Simulation summary

| Compound | Symmetry | Case | Theory | Remark | Result | experiment |
|---|---|---|---|---|---|---|
| Ag4PdCu3 | C2/m | - | r²SCAN | - | D_calc 10.11 g cm⁻³; mean nearest-neighbour distance 2.741 angstrom; a 9.440 angstrom; unit-cell parameter b 5.577 angstrom; lattice parameter c 5.519 angstrom; conventional unit cell angle β 124.5 degrees | - |
| Ba2IrO4 | I4/mmm | - | PET-MAD-S 1.6 (machine-learned potential) | - | average volume per atom 15.3 Å³ per atom | - |
| diiron carbide | No. 140 | - | r²SCAN | - | net magnetic moment μ 1.55 μ_B/atom | Fe2C (ε): saturation moment per atom = 1.15 μB |
| tetragonal tungsten trioxide | No. 130 | +1.5% axial strain along [001] at fixed cross-section | GGA-PBEsol | doubtful | hole eff. mass (directional harmonic avg.) 4.418 mₑ | - |
| Al2TaC2 | No. 15 | - | HSE | - | lowest Γ-point phonon frequency excluding acoustic modes (imaginary reported as negative) 98.81 cm⁻¹ | - |
| V2MoO6 | No. 162 | cell parameters taken from Nb2MoO6 | r²SCAN | - | mean nearest-neighbour distance 2.031 angstrom; average of the 6 shortest interatomic distances from the V site 2.031 angstrom | - |
| Mg3Pt2Cd2 | No. 166 | - | GGA-PBEsol | - | average volume per atom 18.7 Å³ per atom | - |
| FePt6Au | No. 139 | - | r²SCAN | - | near-Fermi-level density of states (DOS, window half-width ≈ 0.4 eV) 0.985 states/eV per atom; largest single-site spin moment (m_max) 3.539 μ_B | - |
| alpha-Ti | P63/mmc | - | r²SCAN | - | near-Fermi-level density of states (DOS, window half-width ≈ 0.2 eV) 0.938 states/eV per atom; mean magnitude of the group velocity on the Fermi surface 2.971 10⁵ m/s | - |
| CaPb4Te2Se3 | No. 8 | - | HSE | - | calculated VBM–CBM gap 1.46 eV | - |
| HfSnSe2Te2 | Cm | - | r²SCAN+D3(BJ) | - | bulk elastic modulus 26 GPa | - |
| Y5NiS4 | No. 87 | - | r²SCAN | - | bulk elastic modulus 86 GPa | - |
| HfS3 | Cmcm | +1% biaxial strain in the (010) plane | HSE06+D3 | - | calculated VBM–CBM gap 1.85 eV | unstrained HfS3 (ZrSe3 type, P21/m): optical gap = 2.8 eV (optical absorption) |
| Co3PdNi4 | No. 12 | - | EAM (force field) | - | lowest Γ-point phonon frequency excluding acoustic modes (imaginary reported as negative) 110.0 cm⁻¹ | - |
| MnFeHfGa2 | No. 119 | - | LDA | doubtful: the cell is unstable against strain in DFT | elastic stiffness constant C11 131.8 GPa; elastic stiffness constant C12 237.2 GPa; elastic stiffness constant C13 127.0 GPa; elastic stiffness constant C33 246.6 GPa; elastic stiffness constant C44 79.33 GPa | - |
| C10H4F2O2S | No. 62 | pressure: 3 GPa | TASK | doubtful: the result may have an error that comes from the set-up or the analysis | CBM effective mass 3.20 mₑ | - |
| OsO4 | C2/c | at 1.5 GPa | LAK | - | lowest photon energy hν with α ≥ 10 μm⁻¹ 3.775 eV; 589 nm reflectivity 15.96 %; index of refraction at 589 nm 2.330; extinction coefficient κ (λ = 589 nm) 0.000; index of refraction at 193 nm 2.709; extinction coefficient κ (λ = 193 nm) 0.828 | - |
| Ag2CuNTe4 | No. 82 | - | GGA-PBEsol | - | average volume per atom 24.4 Å³ per atom | - |
| Cu7Tl | Fm-3m | - | r²SCAN | - | average volume per atom 13.0 Å³ per atom | - |
| Hf7AlC2N2 | No. 25 | -1.5% equibiaxial strain in (001) | r²SCAN | - | near-Fermi-level density of states (DOS, window half-width ≈ 0.4 eV) 0.437 states/eV per atom; E(ε) − E(0) 9.613 meV/atom; average in-plane normal stress (+ tensile, − compressive) -6.853 GPa | - |
| SnSeO5 | C2/c | - | LAK | - | lowest photon energy hν with α ≥ 10 μm⁻¹ 4.364 eV; 589 nm reflectivity 9.181 %; index of refraction at 589 nm 1.869; extinction coefficient κ (λ = 589 nm) 0.000; index of refraction at 193 nm 2.032; extinction coefficient κ (λ = 193 nm) 0.433 | - |
| Ge4SSeTe2 | No. 12 | - | vdW-DF2 | - | E_f -0.22 eV atom⁻¹ | - |
| LaYbH2O4 | No. 6 | -1.6% equibiaxial strain in (100) | HSE | - | largest Yb–ligand distance in the first coordination shell 2.419 angstrom; strain perpendicular to the (100) plane 1.478 % | - |
| CrRh3 | Pm-3m | +2.4% uniaxial strain along [111] | MN15-L | doubtful | calculated VBM–CBM gap 0.00 eV | - |